WSeTe in P63mc, 2D sheet, 3L; DFT (LDA) (remark: doubtful); electron affinity (EA) 3.43 eV
2H-WS2 in P63/mmc, Nb substituting for W, 1 in 8; r2SCAN+rVV10; substitutional energy -0.87 eV
Mg2CdZnO4 in Cmmm, F(O) (next to 2 Cd, 2 Mg and 2 Zn), 12.5% F-doped, under -2% (110) epitaxial strain; DFT-PBEsol; length of lattice vector a 6.101 angstrom; cell parameter along the b axis 6.517 angstrom; c 4.314 angstrom; doped-site bond distance d_avg, averaged over the 6 nearest neighbours 2.281 angstrom; atomic volume change ΔΩ/Ω_0 3.012 %
MnBi2Te4 in R-3m, Pb substituting for Mn, 1 in 4; PBE+D3(BJ); substitutional energy -0.31 eV
Ga3TeSeS, 2D sheet; MACE-MPA-0 (machine-learned potential); mixing energy relative to isostructural Ga3TeSe2 and Ga3TeS2 sheets 2.901 meV per atom
BiSb3S2Te4 in Cm, (010) slab, 6.3 Å thin film; DFT (LDA) (remark: doubtful: the cells may differ in a second way, such as a distortion that only some of them made, so their differences needn't come from the stated change); vacuum work function 4.63 eV
R-niobia, (100) slab, 6.5 Å thin film; DFT-PBE; computed direct band gap 2.900 eV; vs experimental value: bulk Nb2O5 (orthorhombic, Pbam): band gap = 3.5 eV
MoSSe in P63mc, 2D sheet, 3L; DFT (LDA) (remark: doubtful); electron affinity (EA) 3.70 eV